Simulation summary

low-quartz SiO2(0001) with 5.6 HF per nm² in addition to 9.7 geminal silanols per nm², one impact of a neutral 25 eV Ar atom, perpendicular incidence, aimed 0.1 Å off the highest Si atom, path 0.63 Å from O (3.1 Å above the top) and 0.63 Å from H (2.6 Å above the top), substrate at 0 K by r2SCAN molecular dynamics (remark: the total energy wasn't well conserved; one trajectory, not a mean) -> end-of-run kinetic energy of the non-escaping atoms at t = 426 fs 4.61 eV, increase in potential energy at the end of the 426 fs run 8.71 eV, final energy loss to the surrounding solid through damping after 426 fs 11.39 eV
OH-terminated amorphous HfO2 (6.7 OH nm⁻²), band of the bend of OH bonded to Hf (mixed with the Hf-O stretch of OH bonded to Hf; bend of OH bonded to two Hf; one mode per cell) at the reacting site before the step O-H* + SiMe3(NMe2) → O-SiMe3* + HNMe2, 1.2 nm² surface cell by r2SCAN+rVV10 (remark: not checked against measurements; one small patch, and a learned potential made the glass; less sure, as it couples to atoms that were held) -> IIR per cell (E ⊥ surface) 1.0 km/mol